{"formula": "gas-phase reaction GaMe3(NCMe) → GaMe3 + MeCN", "case": "NCMe: acetonitrile", "xc": "a collision-limit estimate on CCSD(T)//PBE0-D3(BJ)", "remark": "not checked against measurements", "log10 of an upper bound on the high-pressure rate constant in s⁻¹ at 200 °C": 12.5}
{"formula": "reaction of adsorbed Al(N(CH₃)₂)2 with adsorbed Ti(CH₃)Cl₃ to form adsorbed Al(N(CH₃)₂)2Cl and Ti(CH₃)Cl₂ on the Al-terminated (110) surface of γ-TiAl", "xc": "RPBE//rev-vdW-DF2", "remark": "close to its periodic image, so may depend on the cell's size; a lower minimum lies just before the saddle", "ΔE‡ from the separately adsorbed reactants [eV]": 0.71}
{"formula": "alpha-Ge", "case": "(Hᵢ + V_Ge) complex, at the measured lattice, charge -3, atom: Ge with 1 H at 1.54 Å and 3 Ge at 2.43 to 2.44 Å, 1.5 Å from the defect", "xc": "PBEsol ΔSCF on r2SCAN geometries", "remark": "such values missed their lab check; one k-point can split like atoms by about 0.3 eV; less sure, as charge may have moved towards the hole", "Ge 2p core-level shift relative to the perfect crystal [eV]": -0.59}
{"formula": "wurtzite GaN carrying Be on the cation sublattice at 4.17% site occupancy and O on the anion sublattice at 4.17% site occupancy", "case": "σ = 0, single SQS configuration, Ga₄₆Be₂N₄₆O₂", "xc": "DFT (LDA)", "remark": "the same calculation in HSE06 missed its lab check", "calculated E_gap (counting any defect levels) [eV]": 2.13}
{"formula": "zinc-blende InP", "sg": "F-43m", "case": "Y on In's site, neutral, 1e20 defects/cm³", "xc": "PBEsol (partly with r2SCAN force constants) + T-matrix and Boltzmann transport", "remark": "the same calculation in r2SCAN missed its lab check", "lattice thermal conductivity κL at 300 K for a boundary mean free path of 20 nm [W/(m K)]": 3.77, "lattice thermal conductivity κL at 300 K for a boundary mean free path of 100 nm [W/(m K)]": 7.90, "lattice thermal conductivity κL at 300 K for a boundary mean free path of 1000 nm [W/(m K)]": 13.8}
{"formula": "Mn–Cs pair (neutral atoms, isolated)", "case": "lowest electronic state found, classical scattering, repulsive part of the potential, vs. center-of-mass energy", "xc": "scalar-relativistic LDA", "remark": "not checked against measurements", "elastic momentum-transfer cross section Qm at 100 eV [Å²]": 4.44, "elastic momentum-transfer cross section Qm at 300 eV [Å²]": 2.77, "elastic momentum-transfer cross section Qm at 1000 eV [Å²]": 1.50, "elastic momentum-transfer cross section Qm at 3000 eV [Å²]": 0.789}
{"formula": "AlCl₂F on the Al/Co-terminated (110) surface of CoAl", "xc": "detailed balance with unit sticking on RPBE//rev-vdW-DF2", "remark": "the same calculation in rev-vdW-DF2 missed its lab check on binding energies; some starts fell apart, so it may be short-lived", "log10(k_des/s⁻¹) at 200 °C": 5.9, "log10(k_des/s⁻¹) at 300 °C": 7.8, "log10(k_des/s⁻¹) at 400 °C": 9.1}
{"formula": "Na–W pair (neutral atoms, isolated)", "case": "putative electronic ground state", "xc": "scalar-relativistic r2SCAN", "ΔE from the lowest to the next-lowest electronic configuration found at R = 0.9 Å [eV]": 0.18, "ΔE from the lowest to the next-lowest electronic configuration found at R = 1 Å [eV]": 0.17, "ΔE from the lowest to the next-lowest electronic configuration found at R = 1.1 Å [eV]": 0.26, "ΔE from the lowest to the next-lowest electronic configuration found at R = 1.2 Å [eV]": 0.91, "ΔE from the lowest to the next-lowest electronic configuration found at R = 1.3 Å [eV]": 0.46, "ΔE from the lowest to the next-lowest electronic configuration found at R = 1.4 Å [eV]": 0.05}
{"formula": "Zn/Si co-substituted wurtzite GaN with cation-site fractions of 4.17% Zn and 4.17% Si", "case": "σ = 0, single SQS configuration, Ga₄₄Zn₂Si₂N₄₈", "xc": "DFT (r2SCAN)", "remark": "not checked against measurements", "a [angstrom]": 3.176, "unit-cell parameter c [angstrom]": 5.175}
{"formula": "gas-phase reaction Al(dmap)(CH3)2 → Al(CH3)2 + dmap", "case": "dmap: 1-dimethylamino-2-propoxide", "xc": "a collision-limit estimate on r2SCAN-D4//PBE0-D3(BJ) with Lindemann falloff", "remark": "not checked against measurements", "log10 of the upper limit to the rate constant in s⁻¹ at 300 °C in 100 Pa of N₂": -27.3}
{"formula": "Ru(0001) + adatom", "case": "reaction Ru* + Hacac(g) → Ru(acac)* + 0.5 H2(g) at the added Ru atom (originally bonded to 3 Ru), 1.57 nm² slab cell", "xc": "rev-vdW-DF2//r2SCAN+rVV10", "remark": "not checked against measurements; its electronic state is in doubt", "reaction energy of ligand uptake [eV]": -1.60}
{"formula": "gaseous RhCp(C4H6)⁻", "case": "doublet, anion of: (butadiene)(cyclopentadienyl)rhodium", "xc": "ωB97X-D3(BJ)", "remark": "the ion is at best metastable", "stockholder (Hirshfeld) charge on Rh [e]": 0.25, "cyclopentadienyl Hirshfeld charge q(Cp) [e]": -0.58, "Hirshfeld charge on the butadiene ligand [e]": -0.67, "Hirshfeld ρs(Rh)": 0.62, "cyclopentadienyl ligand spin population from Hirshfeld analysis": 0.13, "Hirshfeld spin population on the butadiene ligand": 0.25}
{"formula": "BH₃/monolayer MoS₂, freestanding", "case": "intact molecule, surface coverage 0.72 nm^-2", "xc": "HSE06-D3//r2SCAN+rVV10", "remark": "not checked against measurements; counts from the monomer, though the vapour can be largely dimers", "adsorption energy (negative if bound) [eV]": -0.90}
{"formula": "P42/mnm SnO₂ with [Br_O] = 1.1×10²¹ cm⁻³ (2.08% of O sites)", "case": "periodic array of neutral dopants, at the undoped r2SCAN lattice, site symmetry m, no spin-orbit coupling", "xc": "DFT (r2SCAN)", "remark": "the same calculation in HSE06 missed its lab check; another form is close in energy, and other methods may prefer it", "calculated host band gap change from the same number of free electrons alone (jellium countercharge, no dopant atoms) [eV]": -0.007, "absorption-edge upshift ΔE (undoped host + jellium, same electron concentration n) [eV]": 1.483, "optical effective mass for the same electron doping modelled by a uniform neutralising background instead of dopants [m0]": 0.405, "unscreened plasma energy Ep of the undoped host with an equal conduction-electron density on a uniform positive background [eV]": 1.98}
{"formula": "gaseous FNO", "case": "name: nitrosyl fluoride", "xc": "B2GP-PLYP-D3(BJ)//ωB97X-D3(BJ)", "remark": "not checked against measurements", "vertical ionization energy [eV]": 13.19, "adiabatic IP (cation fragments into a weakly bound complex) [eV]": 11.73, "EA_v [eV]": 0.30, "adiabatic electron affinity EA_ad (pronounced bond stretching in the anion) [eV]": 1.33, "vertical photodetachment energy of the anion (markedly stretched structure) [eV]": 2.14}
{"formula": "BeO", "sg": "P6₃mc, #186", "case": "intrinsic I1 fault on the (0001) plane, εzz = −3% (z ∥ plane normal), enthalpy at the corresponding fixed σzz", "xc": "HSE06 on r2SCAN geometries", "remark": "not checked against measurements", "planar fault energy [mJ/m²]": 55.9}